r2SCAN+rVV10 gives one Co atom on free-standing monolayer 1H-MoSe2 with two neighbouring empty Se columns (at the transition state for passing through) a distance from the sheet's mid-plane of 1.90 Å, a Bader charge of Co of 0.33 e, a Hirshfeld moment of Co of 1.76 μB, a net spin moment of 3 μB, a shortest Co-Se distance of 2.23 Å and a shortest Co-Mo distance of 2.27 Å. r2SCAN+rVV10 predicts that one Cs atom on a free-standing 1H-WSe$_{2}$ monolayer with a top-bottom Se vacancy pair at the closest possible separation (at the transition state for passing through) has a distance from the sheet's mid-plane of 0.83 Å, a Bader charge of Cs of 0.72 e, a Hirshfeld moment of Cs of 0.02 μB, a net spin moment of 1 μB, a shortest Cs-W distance of 3.40 Å and a shortest Cs-Se distance of 3.52 Å. r2SCAN+rVV10 gives one Rh atom on free-standing pristine monolayer 1H-MoS$_{2}$, at 2% biaxial tension (at the transition state for passing through) a distance from the sheet's mid-plane of 1.02 Å, a Bader charge of Rh of 0.16 e, a Hirshfeld moment of Rh of 0.12 μB, a net spin moment of 1 μB, a shortest Rh-S distance of 2.25 Å and a shortest Rh-Mo distance of 2.50 Å. r2SCAN+rVV10 gives a single Na atom on unsupported pristine monolayer hexagonal BN at 2% equibiaxial tensile strain (at the transition state for passing through) a distance from the sheet's mid-plane of 0.10 Å, a Bader charge of Na of 0.82 e, a Hirshfeld moment of Na of 0.10 μB, a net spin moment of 1 μB, a shortest Na-N distance of 2.04 Å and a shortest Na-B distance of 2.19 Å. r2SCAN+rVV10 gives one Cu atom on free-standing pristine monolayer GaSe (at its deepest site) a distance from the sheet's mid-plane of 0.12 Å, a Bader charge of Cu of 0.14 e, a Hirshfeld moment of Cu of 0.07 μB, a net spin moment of 1 μB, a shortest Cu-Se distance of 2.34 Å and a shortest Cu-Ga distance of 2.36 Å. r2SCAN+rVV10 predicts that Ir adatom on free-standing 1H-MoS$_{2}$ monolayer with a MoS_6 vacancy, one Mo removed with all six nearest S (where it lands) (remark: this method missed its lab check) has a distance from the sheet's mid-plane of 0.00 Å. r2SCAN+rVV10 predicts that one Mn atom on a free-standing 1H-WS$_{2}$ monolayer with a top-bottom S vacancy pair at the closest possible separation (at the transition state for passing through) has a distance from the sheet's mid-plane of 0.00 Å, a Bader charge of Mn of 0.00 e, a Hirshfeld moment of Mn of 1.90 μB, a net spin moment of 1 μB, a shortest Mn-W distance of 2.08 Å and a deformation energy of the sheet of 3.97 eV. r2SCAN+rVV10 predicts that single V adatom on a free-standing pristine GaS monolayer (where it lands) (remark: this method missed its lab check) has a distance from the sheet's mid-plane of 3.27 Å. r2SCAN+rVV10 gives a lone tungsten (W) atom on free-standing pristine graphene, lattice stretched 6% in both in-plane directions (at the transition state for passing through) a distance from the sheet's mid-plane of 0.04 Å, a Bader charge of W of 1.68 e, a shortest W-C distance of 1.99 Å and a deformation energy of the sheet of 10.52 eV. r2SCAN+rVV10 gives Cs single atom on pristine 1T-phase HfSe$_{2}$ monolayer, free-standing (at the transition state for passing through) a distance from the sheet's mid-plane of 0.22 Å, a Bader charge of Cs of 0.64 e, a shortest Cs-Hf distance of 2.85 Å, a shortest Cs-Se distance of 2.99 Å and a deformation energy of the sheet of 4.97 eV. r2SCAN+rVV10 predicts that one Ag atom on suspended graphene with a H-saturated double vacancy, each of its 4 edge atoms bearing one H (where it lands) (remark: this method missed its lab check) has a distance from the sheet's mid-plane of 2.63 Å. r2SCAN+rVV10 gives one Nb atom on free-standing pristine monolayer 1T-SnS2 (where it lands) (remark: this method missed its lab check) a distance from the sheet's mid-plane of 2.40 Å. r2SCAN+rVV10 gives one Zn atom on free-standing graphene with a divacancy whose 4 rim atoms each carry one H (at the transition state for passing through) a distance from the sheet's mid-plane of 0.74 Å, a Bader charge of Zn of 0.85 e, a Hirshfeld moment of Zn of 0.00 μB, a net spin moment of 0 μB, a shortest Zn-C distance of 2.00 Å and a deformation energy of the sheet of 2.25 eV. r2SCAN+rVV10 gives Sr adatom on free-standing 1H-MoS$_{2}$ monolayer with a MoS_6 vacancy, one Mo removed with all six nearest S (where it lands) (remark: this method missed its lab check) a distance from the sheet's mid-plane of 1.88 Å. r2SCAN+rVV10 predicts that one Y adatom on free-standing monolayer 1H-MoS$_{2}$ with a 21.8° pentagon/heptagon tilt grain boundary (S-S bonded) (at the transition state for passing through) has a distance from the sheet's mid-plane of 1.53 Å, a Bader charge of Y of 1.85 e, a shortest Y-S distance of 2.46 Å, a shortest Y-Mo distance of 3.06 Å and a deformation energy of the sheet of 3.75 eV. r2SCAN+rVV10 gives a single Bi atom on free-standing graphene with a four-atom hole made by removing one C and the three atoms bonded to it, whose 6 rim atoms each carry one H (where it lands) (remark: this method missed its lab check) a distance from the sheet's mid-plane of 1.82 Å. r2SCAN+rVV10 predicts that one Na atom on free-standing monolayer 1H-MoSe2 with two Se vacancies, one in each face and as close as they can be (at the transition state for passing through) has a distance from the sheet's mid-plane of 0.00 Å, a Bader charge of Na of 0.75 e, a Hirshfeld moment of Na of 0.01 μB, a net spin moment of 1 μB, a shortest Na-Mo distance of 2.54 Å and a deformation energy of the sheet of 3.34 eV. r2SCAN+rVV10 gives Pd single atom on pristine 1T-phase HfS$_{2}$ monolayer, free-standing (at the transition state for passing through) a distance from the sheet's mid-plane of 0.00 Å, a Bader charge of Pd of -0.23 e, a Hirshfeld moment of Pd of 0.00 μB, a net spin moment of 0 μB, a shortest Pd-S distance of 2.37 Å and a shortest Pd-Hf distance of 2.47 Å. r2SCAN+rVV10 gives one Sc atom on defect-free freestanding single-layer 1H-WSe$_{2}$ (where it lands) (remark: this method missed its lab check) a distance from the sheet's mid-plane of 3.51 Å. r2SCAN+rVV10 predicts that Cr adatom on a free-standing 1T-SnS$_{2}$ monolayer with a nearest-neighbour S divacancy across the layer, one vacancy in the top and one in the bottom face (where it lands) (remark: this method missed its lab check) has a distance from the sheet's mid-plane of 1.09 Å. r2SCAN+rVV10 gives K adatom on a free-standing 1T-PtSe$_{2}$ monolayer with a nearest-neighbour Se divacancy across the layer, one vacancy in the top and one in the bottom face (where it lands) (remark: this method missed its lab check) a distance from the sheet's mid-plane of 2.77 Å. r2SCAN+rVV10 predicts that one Zr atom on free-standing pristine monolayer 1H-MoTe2 (where it lands) (remark: this method missed its lab check) has a distance from the sheet's mid-plane of 3.50 Å. r2SCAN+rVV10 predicts that one Na atom on free-standing graphene with a divacancy whose 4 rim atoms each carry one H (where it lands) (remark: this method missed its lab check) has a distance from the sheet's mid-plane of 2.15 Å. r2SCAN+rVV10 gives one Ca atom on a free-standing 1H-MoS$_{2}$ monolayer with a top-bottom S vacancy pair at the closest possible separation (at the transition state for passing through) a distance from the sheet's mid-plane of 0.00 Å, a Bader charge of Ca of 1.10 e, a Hirshfeld moment of Ca of 0.00 μB, a net spin moment of 0 μB, a shortest Ca-Mo distance of 2.43 Å and a shortest Ca-S distance of 3.01 Å.